When Fe5Li3S8 [P1] is calculated with r²SCAN+rVV10, the highest magnetic moment on any atom is 3.43 μB, the saturation magnetic polarisation Js is 0.11 T and the E(lowest non-FM order) − E(FM) is -324 meV per magnetic atom.
We ran r²SCAN+U on FeO6P2 [I-42m] and found that its highest magnetic moment on any atom is 3.38 μB, its saturation magnetic polarisation Js is 0.00 T and its E(lowest non-FM order) − E(FM) is -1 meV per magnetic atom.
When europium oxysulfate [C2/c] is calculated with PBE, the highest magnetic moment on any atom is 6.04 μB, the saturation magnetic polarisation Js is 1.21 T, the modulus of the electron spin polarization P(EF) is 100 % and the E(lowest non-FM order) − E(FM) is 1 meV per magnetic atom.
We ran r2SCAN on NaO6Si2V pyroxene and found that its highest magnetic moment on any atom is 1.50 μB, its saturation magnetic polarisation Js is 0.00 T and its E(lowest non-FM order) − E(FM) is -10 meV per magnetic atom.
When CrHf2CN2 [C2/m] is calculated with r2SCAN, the highest magnetic moment on any atom is 2.19 μB, the saturation magnetic polarisation Js is 0.36 T, the modulus of the electron spin polarization P(EF) is 46 % and the E(lowest non-FM order) − E(FM) is 5 meV per magnetic atom.
When Cl7Mn2Rb3 [I4/mmm] is calculated with r²SCAN+U, the highest magnetic moment on any atom is 4.45 μB, the saturation magnetic polarisation Js is 0.00 T and the E(lowest non-FM order) − E(FM) is -32 meV per magnetic atom. As measured, Cl7Mn2Rb3 (I4/mmm) has an ordered moment of 4.3 μB (Sr3Ti2O7 type, for Mn, along c, precipitated from solution, neutron diffraction).
We ran r²SCAN+rVV10 on Ba4Fe2I5Te4 [I4/m] and found that its highest magnetic moment on any atom is 3.26 μB and its saturation magnetic polarisation Js is 0.00 T.
We ran r2SCAN on AlLaMn [Imma] and found that its highest magnetic moment on any atom is 4.06 μB, its saturation magnetic polarisation Js is 0.00 T, its modulus of the electron spin polarization P(EF) is 0.0 % and its E(lowest non-FM order) − E(FM) is -68 meV per magnetic atom.
When Ca2Ru2O7 [Fd-3m] is calculated with r2SCAN, the highest magnetic moment on any atom is 1.37 μB, the saturation magnetic polarisation Js is 0.00 T and the E(lowest non-FM order) − E(FM) is -134 meV per magnetic atom.
We ran r2SCAN on GaSiV6 [Pm-3] and found that its highest magnetic moment on any atom is 0.27 μB, its saturation magnetic polarisation Js is 0.26 T and its modulus of the electron spin polarization P(EF) is 41 %.
When lithium hexafluororhodate(IV) [P4_2/mnm] is calculated with r2SCAN (remark: the magnetic order is undecided), the highest magnetic moment on any atom is 0.58 μB, the saturation magnetic polarisation Js is 0.12 T and the E(lowest non-FM order) − E(FM) is 0.0 meV per magnetic atom.
We ran r2SCAN on V3NF5 [Pmn21] and found that its highest magnetic moment on any atom is 1.80 μB, its saturation magnetic polarisation Js is 0.00 T and its E(lowest non-FM order) − E(FM) is -5.1 meV per magnetic atom.